Computed values

CO on NH₂/H-terminated Si(100)-(2×1), one of each per dimer, with the NH₂ groups all on one side of the dimer row, molecular adsorption, coverage 0.85 nm⁻² by rev-vdW-DF2//r2SCAN+rVV10 (remark: not checked against measurements; at best metastable, as a reacted form is lower in r2SCAN+rVV10) => adsorption energy (negative if bound) -0.15 eV
first TS on the Si–O cleavage pathway for attack of HF together with H₃O⁺ on the SiO₂ model cluster Si(OH)₃-OSiF₃ in water, 3 further explicit waters, etchant at 1 mol/L, its parts already together, associative path; at this point: Si-F forms and H transfer by B3LYP-D4/C-PCM => Si-O distance (bond to the leaving group) 1.673 Å, magnitude of the imaginary frequency 193 cm-1, Si-F distance (forming bond) 2.245 Å, angle between the forming bond and the bond to the leaving group 179 degrees
amorphous gallium-zinc oxide (1:2 Ga:Zn), O atom (bonded to 2 Ga and 1 Zn; 3.80 Å from the defect) at an O vacancy (charge +2; the missing O was bonded to 1 Ga and 2 Zn; nearest metals Zn at 2.5 Å, Zn at 2.5 Å, Ga at 2.9 Å, Ga at 3.1 Å and Ga at 3.4 Å) by DFT-r2SCAN (remark: such values missed their lab check; a learned potential made the glass; includes a lasting rearrangement of the glass) => quadrupole coupling C_Q of ¹⁷O 5.68 MHz, field-gradient asymmetry η 0.45
Si•(O₂Si) dangling bond near the Si(001)/SiO₂ boundary in interface model 2, 0.9 Å into the amorphous SiO2 from interface 1, total charge 0, reaction: Si-H + HCl → Si-Cl + H2 by r2SCAN+rVV10 (remark: one path at one site in one model; not checked against measurements) => forward barrier 1.43 eV, reverse barrier 1.40 eV, reaction energy (final less initial state) 0.04 eV
the reaction NH3* → NH2* + H* on Mo(110) precovered with 10.7 O per nm², 1.12 nm² cell by r2SCAN+rVV10//rev-vdW-DF2 (remark: the same calculation in rev-vdW-DF2 missed its lab check on clean surfaces' barriers; the layer has a lower arrangement that the search missed; the barrier may be too high, as the path starts above the reactants' lowest state) => activation barrier from the adsorbed reactant 1.19 eV, energy of the transition state less that on the clean surface, both relative to the gas 0.18 eV
unsupported (001) nanosheet comprising 6 cationic layers of antipolar Pbca-HfO₂, indexed with a = 10.0 Å, b = 5.2 Å, c = 5.0 Å, 2 × (O → NH) per 52 Å² on each surface by r2SCAN on r2SCAN+rVV10 geometries (remark: not checked against measurements; sensitive to the arrangement of H) => magnitude of the difference between its faces' vacuum levels 0.00 eV
Cu(OH)⁻ + Cl dissociation channel of electron attachment to an isolated CuCl(OH) molecule by ωB97M-V//ωB97X-D3(BJ) (remark: not checked against measurements; the double hybrid and the other functionals disagree) => thermochemical threshold energy at 0 K 2.21 eV
InGaZnO₄ with an amorphous structure, 12 O atoms (those within 4 Å of the defect) at interstitial H (charge -1; as H on metal; nearest metals Zn at 1.7 Å, Ga at 1.8 Å, Zn at 2.7 Å, Ga at 2.9 Å and Zn at 3.0 Å) by DFT-r2SCAN (remark: not checked against measurements; a learned potential made the glass; usually not the lowest form at this charge; without the cell's charged background, about 0.2 eV higher per unit of positive charge) => mean initial-state O 1s binding-energy shift (relative to the same atoms without the defect) -0.19 eV
bare C54-TiSi2(001), MoCl5 adsorbed on a full inhibitor layer of butanethiol (bound by BuSH → C4H9S* + H*; 5.1 per nm²), less one molecule per cell,, 1.57 nm² cell by r2SCAN+rVV10 (remark: the slab has a lower form) => shortest distance from the molecule's Cl to the surface's Ti 2.47 Å, height of the precursor's Mo above the undisturbed layer's top heavy atom -2.4 Å, net Bader charge of the adsorbed molecule -1.27 e
In(PH₃)⁻ + Cl dissociation channel of electron attachment to an isolated InCl(PH₃) molecule by PBE0-D3(BJ)//ωB97X-D3(BJ) (remark: not checked against measurements) => thermochemical threshold energy at 0 K 3.99 eV
bare Cu(111), Ti atom (bonded to 4 Br, and to 3 Cu of the surface) of intact adsorbed TiBr4, coverage 1.14 per nm² by r2SCAN ΔSCF on r2SCAN+rVV10 geometries (remark: its lab check passed, but had no case like this; its calibration, in a metal, may not carry over; less sure for a transition metal in a compound) => core-level Ti 2p3/2 binding energy (from the Fermi level, calibrated to one measured line) 454.90 eV
gaseous ScCl2(NCO)⁺, doublet, cation of: dichloro(isocyanato)scandium by ωB97X-D3(BJ) => Sc-Cl distance (center to ligand) 2.209 Å, Sc-N distance 2.197 Å, Cl-Sc-Cl angle 122 degrees, smallest Cl-Sc-N angle 105 degrees, largest Cl-Sc-N angle 107 degrees
CHC(O)CHCCHC adsorbed on Ru(0001) by r2SCAN+rVV10//rev-vdW-DF2 (remark: the same calculation in rev-vdW-DF2 missed its lab check) => formation energy (against CH4(g), H2O(g) and H2(g)) 6.68 eV
silylated alpha-cristobalite SiO₂ (101) surface, 2.4 O-SiMe3 and 2.4 OH per square nanometer, etch step (*O)Si(CH3)3 + HBr(g) → (*O)SiBr(CH3)2 + CH4(g) (HBr replacing CH3), lateral cell area of 1.63 nm² by r2SCAN+rVV10 (remark: this method missed its lab check on barriers) => activation barrier (from the adsorbed state) 1.34 eV, transition-state energy (relative to the separated reactants) 1.00 eV, reverse barrier (from the adsorbed products) 2.34 eV, overall barrier (largest rise from any state to a later one, desorption included) 1.34 eV
gas-phase electron–SeH(SH) collision process yielding the Se(SH)⁺ fragment ion, a neutral H atom and 2 free electrons by B2GP-PLYP-D3(BJ)//ωB97X-D3(BJ) (remark: not checked against measurements; a ground state's spin is unsure) => thermochemical threshold energy at 0 K 11.78 eV
H atom transfer from adsorbed CH₃CH to the Al-terminated Al₃Ta(110) surface, leaving CH₂CH* by optB88-vdW//rev-vdW-DF2 (remark: the same calculation in rev-vdW-DF2 missed its lab check) => activation barrier from the adsorbed reactant 1.28 eV
clean (100) surface of NiO, etch step *Ni + *OH + HCl(g) → *Ni-Cl + H2O(g) (HCl turning OH into H2O; once the site has reacted with 1 HCl), lateral cell area of 1.38 nm² by rev-vdW-DF2//r2SCAN+rVV10 (remark: not checked against measurements; no Hubbard U; other bonds change too) => reaction energy (from the separated reactants to the separated products, at the best site found) -0.51 eV
amorphous Al2SiO5, reaction Al-O + H2O → Al-OH + H-O of one molecule with one Al-O bond, at one 1.87 Å bond picked as typical, with the attacked Al bonded to 5 O, and the leaving O to 4 Al at angles of 84°, 123° and 138° to the bond by r2SCAN+rVV10 (remark: a learned potential made the glass; the highest of 2 saddles) => zero-point correction to the transition-state energy (relative to the free gas and the empty glass) 0.11 eV
excess Mg atom dissolved in OSG (SiCOH) with 1 methyl : 3 Si, q = +2, average of the lowest-energy sites of the cells by DFT-r2SCAN (remark: this method missed its lab check; the glass is a bond-switching model) => distance from Mg to its nearest atom 2.09 Å
[SiO₂(OH)₂]²⁻(aq) + C₆H₅NO₂(aq) ⇌ [SiO₂(C₆H₄NO₂)(OH)]²⁻(aq) + H₂O, ligand, in any protonation state: picolinate by LC-ωPBE-D3(BJ)/SMD//B3LYP-D4 with no outer waters (remark: not checked against measurements, and ωB97M-V/SMD's mean absolute error on binding constants is 8.1 log units) => log10 of the equilibrium constant at 25 °C -4.1
the reactant complex of the gas-phase silylation Cu(iPr-amd) + Si2H6 → Cu(SiH3) + SiH3N(C(CH3)(NCH(CH3)2))(CH(CH3)2), singlet; iPr-amd: N,N'-diisopropylacetamidinate by PW6B95-D3(BJ)//ωB97X-D3(BJ) (remark: not checked against measurements) => enthalpy at 298 K relative to the separated reactants -100.7 kJ/mol
WOF₄* + B* → WOF₃* + BF* step on the (110) surface of W by rev-vdW-DF2 (remark: this method puts whole depositions too far uphill) => reaction energy (each species adsorbed separately) -1.19 eV
amorphous Si3N4 with 4.3 NH2 and 4.3 NH per nm², reaction NH2* + CF3COOH → O2CCF3* + NH3, 1.16 nm² cell, gas at 10 Pa by transition-state theory on HSE06-D3(BJ)//r2SCAN+rVV10 (remark: r2SCAN+rVV10 missed its lab check on sticking probabilities; its edge-sharing tetrahedra may be unusually reactive; one patch of a glass that a learned potential made; the slab has a lower form) => log10 of the net rate per site in s⁻¹, ignoring competing reactions (150 °C) 1.5, log10 of the net rate per site in s⁻¹, ignoring competing reactions (250 °C) 1.1, log10 of the net rate per site in s⁻¹, ignoring competing reactions (350 °C) 0.8, log10 of the net rate per site in s⁻¹, ignoring competing reactions (450 °C) 0.6
θ-Al2O3 (C2/m), vacancy of Al next to a vacancy of O, charge -2, spin 1/2, on the Al site with 4 O at a mean 1.77 Å and the O site with 3 Al at a mean 1.83 Å, about Cs symmetry by r2SCAN on HSE06 geometries => net spin on all the Al atoms 0.65 electrons, net spin on all the O atoms 0.35 electrons